Task: estimate the r²SCAN on r²SCAN+rVV10 geometries result for a C atom (bonded to 3 C and Ru; one of 2 alike) of intact adsorbed tricarbonyl(2,3-dimethylbutadiene)ruthenium on hydroxylated monoclinic HfO2(-111), with 2.3 terminal OH and 2.3 bridging OH per nm² (coverage 0.76 per nm²).
Answer: net Bader charge of the carbon atom in the ground state -0.12 e, Q_Bader of C (final state, incl. core-hole charge) -1.20 e and adsorbate's uptake of Bader electrons in response to core ionisation (overstates the charge transfer) 0.07

Q: What does r²SCAN+rVV10 on rescaled r²SCAN geometries give for hydrogen trapped by the silicon vacancy in ruthenium monosilicide (Pm-3m, #221) (2 Ru and 2 Si around the hydrogen atom) (remark: not checked against measurements)?
A: The ZPE-uncorrected E_bind(H_i–vacancy) with attraction taken as positive is 1.28 eV and the energy released when the vacancy captures an interstitial H atom (positive if exothermic, with r²SCAN zero-point correction) is 1.33 eV.

Task: estimate the transition-state theory on HSE06-D3(BJ)//r²SCAN+rVV10 result for the reaction [C2H5O]* + MoO2Cl2 → Cl* + [C2H5O]MoO2Cl at a full inhibitor layer of ethanol (bound by EtOH + OH* → C2H5O* + H2O; 3.4 per nm²) on amorphous SiO2 surface bearing 4.1 OH groups per nm² (supercell area 1.45 nm², p_gas = 10 Pa) (remark: not checked against measurements; an unconfirmed saddle; one patch of a glass that a learned potential made; the slab has a lower form; with estimated vibrations).
Answer: log10 of the site-normalised net rate (s⁻¹) at 250 °C, parallel reactions not considered -6.6, log10 of the site-normalised net rate (s⁻¹) at 400 °C, parallel reactions not considered -5.4 and log10 of the site-normalised net rate (s⁻¹) at 550 °C, parallel reactions not considered -4.5

Task: estimate the rev-vdW-DF2 result for an adlayer of (CH3)3CN on Si-terminated tetragonal WSi2(112) (1.66 nm² cell) (remark: not checked against measurements; the surface itself rearranges).
Answer: mean formation energy per adsorbate at 3.6 per nm², referenced to CH4(g), NH3(g) and H2(g) 2.22 eV

Q: What does DFT-r2SCAN give for a nearest-neighbor Al_Ga–Hf_In pair in IGZO (P2/m, #10) (Ga/Zn row ordering, q = +1, In site with 6 In–O bonds of 2.17–2.23 Å) (remark: such values missed their lab check, which had only other elements)?
A: The Zn 2p core-electron binding energy shift ΔCEBE referenced to defect-free bulk (initial-state model, mean of 2 atoms at a distance of 2.9 Å from the defect centre) is 0.36 eV, the ΔEB(Ga 2p) w.r.t. perfect bulk (initial-state approx., 1 atom, 4.1 Å from defect center) is 0.59 eV and the Zn 2p core-electron binding energy shift ΔCEBE referenced to defect-free bulk (initial-state model, mean of 2 atoms at a distance of 4.6 Å from the defect centre) is 0.44 eV.

Q: What does transition-state theory on r²SCAN+rVV10 give for tetrakis(dimethylamido)hafnium adsorbed on a full inhibitor layer of 1,3-dimethylimidazol-2-ylidene (bound by IMe → C5H7N2* + ½ H2; 3.8 per nm²) on clean ruthenium (0001) surface (supercell area 1.57 nm², p_gas = 10 Pa) (remark: not checked against measurements; with estimated vibrations)?
A: The log10 θeq of the intact molecule at 250 °C, neglecting reactions is -9.0.

Q: What does r²SCAN+rVV10 give for an inhibitor layer of butyltrihydroxysilane (bound by Si(nBu)(OH)3 → SiC4H11O3* + ½ H2) on clean molybdenum (110) surface (grafting density 0.7 molecules/nm², 1.54 nm² simulation cell)?
A: The vdW surface coverage fraction is 0.27, the diameter of the largest opening between the molecules is 8.2 Å and the average elevation of the molecules' outermost atoms above the surface is 5.1 Å.

Q: What does r²SCAN on r²SCAN+rVV10 geometries give for a Cl atom (bonded to Hf, and to Ru of the surface; one of 4 alike) of intact adsorbed HfCl4 on bare RuAl(110) (coverage 1.00 per nm²) (remark: at best metastable, as a reacted form is lower)?
A: The net Bader charge of the chlorine atom in the ground state is -0.61 e, the Q_Bader of Cl (final state, incl. core-hole charge) is -0.04 e and the adsorbate's uptake of Bader electrons in response to core ionisation (overstates the charge transfer) is 0.71.

Task: estimate the DFT-r2SCAN result for polar orthorhombic (Pca21) HfO2 with Mg on 3.12% of the cation sites and compensating vacancies on 1.56% of the O sites ((111) film at +1% biaxial strain, one quasi-random Hf31MgO63 cell, single domain, axis 1 the long one and 3 along the polarization as counted from fluorite) (remark: not checked against measurements).
Answer: elastic constant C11 321 GPa, elastic constant C22 390 GPa, elastic constant C33 394 GPa, elastic constant C23 121 GPa, elastic constant C13 87 GPa and elastic constant C12 115 GPa

Q: What does PBEsol ΔSCF on r²SCAN geometries give for the Te_O defect in cubic indium oxide (charge +2, atom: O with 1 Te at 1.97 Å and 3 In at 2.24 to 2.40 Å, 2.0 Å from the defect) (remark: such values missed their lab check)?
A: The O 1s core-level shift (CLS) referenced to the ideal bulk crystal is 1.68 eV.

Task: estimate the r²SCAN-D4//PBE0-D3(BJ) result for the gas-phase reaction Ti(OMe)3(OtBu) → Ti(OH)(OMe)3 + Me2C=CH2 (remark: not checked against measurements).
Answer: ΔrH(298 K) 76.8 kJ/mol

Q: What does r²SCAN + T-matrix and Boltzmann transport give for Li on Si's site in β-Si3N4 (P63/m) (charge -3, no free-carrier scattering, 1e20 defects/cm³, averaged over directions) (remark: this method missed its lab check on dopants that give free carriers; the defect's scattering is probably a little low; this method makes the pure crystal's conductivity far too high)?
A: The Δ(1/κ) at 300 K is 4.5 m K/kW.

Q: What does transition-state theory on ωB97M(2)//PBE0-D3(BJ) with Lindemann falloff give for the gas-phase reaction Nb(N(CH3)2)5 → Nb(CH3NCH2)(N(CH3)2)3 + HN(CH3)2 (remark: the same calculation in ωB97M-V missed its lab check on main-group rates)?
A: The lg(k/s⁻¹) at 300 °C in 100 Pa of N2 is 1.4.

Task: estimate the r²SCAN ΔSCF on r²SCAN+rVV10 geometries result for an F atom (in F4S, which has no bond to the surface; bonded to S; F-S 1.56 Å; one of 2 alike) of reacted SF6 (split into F4S (with no bond to the surface) and 2 × F (on Si)) on H-covered Si(100)-p(2×1) with all dimers doubly occupied (one H per dimer Si) (surface coverage 0.85 nm⁻²) (remark: its lab check passed, but had no case like this; other products may be lower; less sure, as electrons probably drifted into a level that the hole pulls down).
Answer: F 1s core-electron binding energy (CEBE) from the adsorbate-free substrate's vacuum level on a scale anchored to one measured line 693.22 eV

Q: What does G0W0 from r²SCAN + r²SCAN relaxation energies give for interstitial O in wurtzite GaN (P63mc) (remark: a lower state may be missing; the host's gap may be too narrow; not converged with the cell's size; not checked against measurements)?
A: The (+1/0) defect level above the top of the valence band is 0.96 eV.

Task: estimate the RPBE//rev-vdW-DF2 result for atomic fluorine adsorbed on RhAl(110) exposing both Al and Rh atoms (remark: the same calculation in rev-vdW-DF2 missed its lab check on binding energies).
Answer: Gibbs adsorption energy within the harmonic approximation at 200 °C and 10 Pa -3.34 eV, Gibbs adsorption energy within the harmonic approximation at 300 °C and 10 Pa -3.15 eV and Gibbs adsorption energy within the harmonic approximation at 400 °C and 10 Pa -2.96 eV

Q: What does r²SCAN+rVV10//rev-vdW-DF2 give for the reaction HI* → H* + I* on Si-terminated TiSi(210) (axes b < c < a) (remark: not checked against measurements)?
A: The ΔE of reaction with adsorbates at infinite separation is -1.19 eV.

Q: What does PBE0-D3(BJ)/SMD//B3LYP-D4 give for the aqueous cleavage of the Si-Cl bond of SiH3-Cl by F⁻ (3 further explicit waters, etchant at 1 mol/L, associative path) (remark: this method missed its lab check; no saddle was found, so a constrained structure stands in for it)?
A: The Gibbs energy at 25 °C of the second transition state, where the silicon–chlorine bond breaks, referenced to infinitely separated reactants is -6.4 kJ/mol.

Q: What does DFT-r2SCAN give for Cr on Al's site in CuAl2 (I4/mcm) (remark: not checked against measurements)?
A: The dissolution energy of Cr with elemental bulk Cr and Al as reference states is 0.50 eV.

Task: estimate the DFT-PBEsol result for monoclinic (P21/c) ZrO2 with Ba on 3.12% of the cation sites and compensating vacancies on 1.56% of the O sites (clamped to the polar phase's (001) plane at +1% biaxial strain, in its own lowest orientation, one quasi-random Zr31BaO63 cell) (remark: not checked against measurements).
Answer: pseudocubic short-axis length 5.103 Å, intermediate-length cell edge in the pseudocubic setting 5.256 Å and pseudocubic long-axis length 5.329 Å

Q: What does DFT-r2SCAN give for the recoil ejection of O from the surface of O-modified TiN(100) (2.8 O nm⁻² added to the bare surface) (O knocked outward at 0° to the surface normal, no atom higher, 1 O-Ti bond to the substrate, 0.71 nm² supercell at 0 K) (remark: not checked against measurements)?
A: The unrelaxed removal energy of neutral O (all atoms fixed) is 7.13 eV.

Q: What does DFT-r2SCAN give for B on Cu's site in cuprite (Cu2O)?
A: The Bader charge of the B atom in charge state +2 is 1.69 e, the Bader charge of the B atom in charge state +1 is 1.48 e and the Bader charge of the B atom in charge state 0 is 1.41 e.

Task: estimate the B2GP-PLYP-D3(BJ)//ωB97X-D3(BJ) result for gaseous RhF⁺ (quartet, cation of: rhodium monofluoride) (remark: the doublet is spin-contaminated, so the true gap may differ much).
Answer: electronic spin-state splitting E_doublet − E_quartet 0.44 eV

Q: What does vdW-DF2 give for WCl6 on clean W(110) (coverage 0.88 per nm², reacted: split into WCl4 (on W) and 2 × Cl (on W), 2 W-Cl bonds opened)?
A: The shortest adsorbate W–surface W bond length is 2.66 Å.